Computed values

reaction IrHCl(g) + e⁻ → IrCl⁻(g) + H(g) by B2GP-PLYP-D3(BJ)//ωB97X-D3(BJ) (remark: not checked against measurements; a ground state's spin is unsure) → reaction threshold energy from thermochemistry at 0 K 0.95 eV
the gas-phase dissociative electron attachment e⁻ + ZnEt(OiPr) → ZnEt + OiPr⁻ by ωB97M-V//ωB97X-D3(BJ) (remark: not checked against measurements) → reaction threshold energy from thermochemistry at 0 K 2.02 eV
the gas-phase dissociative ionization e⁻ + SnO(OH) → Sn(OH)⁺ + O + 2 e⁻ by ωB97M-V//ωB97X-D3(BJ) (remark: not checked against measurements) → reaction threshold energy from thermochemistry at 0 K 10.22 eV
gas-phase dissociative electron attachment e⁻ + GeCl3(OMe) → GeCl3 + OCH3⁻ by B2GP-PLYP-D3(BJ)//ωB97X-D3(BJ) (remark: not checked against measurements) → reaction threshold energy from thermochemistry at 0 K 2.20 eV
the gas-phase dissociative ionization e⁻ + GeH2(PMe3) → GeH(PMe3) + H⁺ + 2 e⁻ by B2GP-PLYP-D3(BJ)//ωB97X-D3(BJ) (remark: not checked against measurements) → reaction threshold energy from thermochemistry at 0 K 16.45 eV
the gas-phase dissociative ionization e⁻ + Zr(NH2)2(NMe2) → Zr(NH2)(NMe2)⁺ + NH2 + 2 e⁻ by CCSD(T)//ωB97X-D3(BJ) (remark: not checked against measurements) → reaction threshold energy from thermochemistry at 0 K 10.21 eV
reaction MgI(g) + e⁻ → Mg⁺(g) + I⁻(g) + e⁻ by B2GP-PLYP-D3(BJ)//ωB97X-D3(BJ) (remark: not checked against measurements) → reaction threshold energy from thermochemistry at 0 K 6.61 eV
TiF2(NH3)⁺ + F + 2e⁻ channel in electron ionization of gaseous TiF3(NH3) by ωB97M-V//ωB97X-D3(BJ) (remark: not checked against measurements) → reaction threshold energy from thermochemistry at 0 K 12.54 eV
the gas-phase ion-pair formation e⁻ + SiH3SiH → SiH⁺ + SiH3⁻ + e⁻ by CCSD(T)//ωB97X-D3(BJ) (remark: not checked against measurements) → reaction threshold energy from thermochemistry at 0 K 9.16 eV
electron ionization of gaseous TaCl(OH) with neutral loss of TaCl to leave OH⁺ and 2 free electrons by r²SCAN-D4//ωB97X-D3(BJ) (remark: not checked against measurements; includes a large, rough spin-orbit shift; a ground state's spin is unsure) → reaction threshold energy from thermochemistry at 0 K 18.87 eV
gas-phase ion-pair formation e⁻ + TiCpMe3 → TiCpMe2⁺ + CH3⁻ + e⁻ by ωB97M-V//ωB97X-D3(BJ) (remark: not checked against measurements) → reaction threshold energy from thermochemistry at 0 K 9.00 eV
the gas-phase ion-pair formation e⁻ + Co(CO)(NO)(OH2) → Co(NO)(OH2)⁻ (as loosely held pieces) + CO⁺ + e⁻ by PBE0-D3(BJ)//ωB97X-D3(BJ) (remark: not checked against measurements) → reaction threshold energy from thermochemistry at 0 K 14.87 eV
gas-phase dissociative electron attachment e⁻ + SeHMe → SeH⁻ + CH3 by ωB97M-V//ωB97X-D3(BJ) (remark: not checked against measurements) → reaction threshold energy from thermochemistry at 0 K 0.55 eV
reaction GeFCl(g) + e⁻ → GeCl(g) + F⁻(g) by PBE0-D3(BJ)//ωB97X-D3(BJ) (remark: not checked against measurements) → reaction threshold energy from thermochemistry at 0 K 2.08 eV
reaction TeH(SH)(g) + e⁻ → TeH⁻(g) + SH(g) by ωB97M-V//ωB97X-D3(BJ) (remark: not checked against measurements) → reaction threshold energy from thermochemistry at 0 K 0.11 eV
the gas-phase dissociative electron attachment e⁻ + BCl2(OtBu) → BCl2 + OtBu⁻ by B2GP-PLYP-D3(BJ)//ωB97X-D3(BJ) (remark: not checked against measurements) → reaction threshold energy from thermochemistry at 0 K 4.01 eV
the gas-phase dissociative ionization e⁻ + AgCl(PH3) → AgCl + PH3⁺ + 2 e⁻ by ωB97M-V//ωB97X-D3(BJ) (remark: not checked against measurements) → reaction threshold energy from thermochemistry at 0 K 11.07 eV
dipolar dissociation (DD) channel e⁻ + CH2FCN → H⁻ + [CHFCN]⁺ + e⁻ (gas phase), parent molecule: fluoroacetonitrile by PBE0-D3(BJ)//ωB97X-D3(BJ) (remark: not checked against measurements) → reaction threshold energy from thermochemistry at 0 K 13.06 eV
the gas-phase dissociative ionization e⁻ + LiCp → Li + Cp⁺ + 2 e⁻ by PBE0-D3(BJ)//ωB97X-D3(BJ) (remark: not checked against measurements) → reaction threshold energy from thermochemistry at 0 K 11.76 eV
Zr⁺ production in the gas phase through e⁻ + ZrCl → Zr⁺ + Cl + 2e⁻ by CCSD(T)//ωB97X-D3(BJ) (remark: not checked against measurements; a ground state's spin is unsure; an atom's spin-orbit lowering may be too small) → reaction threshold energy from thermochemistry at 0 K 11.11 eV
gas-phase electron-impact dissociative ionization TeOF2 + e⁻ → F⁺ + TeOF + 2e⁻ by B2GP-PLYP-D3(BJ)//ωB97X-D3(BJ) (remark: not checked against measurements) → reaction threshold energy from thermochemistry at 0 K 21.44 eV
gas-phase ion-pair formation e⁻ + ZnCl(NEt2) → ZnCl⁻ + NEt2⁺ (rearranged) + e⁻ by r²SCAN-D4//ωB97X-D3(BJ) (remark: not checked against measurements) → reaction threshold energy from thermochemistry at 0 K 6.00 eV
B(OH)2⁺ + H + 2e⁻ channel in electron ionization of gaseous BH(OH)2 by CCSD(T)//ωB97X-D3(BJ) (remark: not checked against measurements) → reaction threshold energy from thermochemistry at 0 K 11.34 eV
electron ionization of gaseous IrH(PF3) with neutral loss of IrH to leave PF3⁺ and 2 free electrons by ωB97M-V//ωB97X-D3(BJ) (remark: not checked against measurements; unsure, as CCSD(T) disagrees; includes a large, rough spin-orbit shift) → reaction threshold energy from thermochemistry at 0 K 13.43 eV